RS-DDH run on LiTiNO in Pmmn finished: calculated energy gap = 2.13 eV
DD-r2SCANH run on Hf2SnS4Se2 in P-3m1, +5.4% shear strain between [0001] and [1-100] finished: calculated energy gap = 1.48 eV
evGW0@r2SCAN run on β-gallium(II) sulfide in P6_3/mmc, +3.6% [1-100]/[0001] shear strain finished: calculated energy gap = 2.89 eV; vs experiment: unstrained GaS (P63/mmc): band gap = 2.5 eV
HISS run on CuSiPS in R3m finished: calculated energy gap = 1.29 eV
DFT-HSE06 run on Cd3S2Se in Immm, at a pressure of 1.5 GPa finished: calculated energy gap = 0.70 eV
TASK run on GaAl2NP2 in P3m1, (0001) in-plane biaxial strain of +1%, no out-of-plane cell relaxation finished: calculated energy gap = 1.46 eV
GW (G0W0@r2SCAN) run on ordered LiTlS0.5Te1.5 in C2, (001) biaxial strain, ε = +1% finished: calculated energy gap = 1.52 eV
DFT (LDA) run on Sr3HgF8 in Pm-3m finished: calculated energy gap = 3.32 eV
HLE17 run on ordered In0.5Ga0.5P0.25As0.75 in R3m, at a pressure of 2 GPa (remark: doubtful: the gap is so narrow that the bands may be crossed or inverted) finished: calculated energy gap = 0.13 eV
DFT (LDA) run on Nb2GaP in R-3m, with the lattice vectors of Zr2GaP finished: calculated energy gap = 0.00 eV
HISS run on In4Al2AsSb5 in P3m1, (0001) biaxial strain, ε = -1% finished: calculated energy gap = 0.60 eV
r2SCAN+SOC run on Ru2CoAl4 in R-3m, +1% uniaxial strain along [11-20] finished: calculated energy gap = 0.00 eV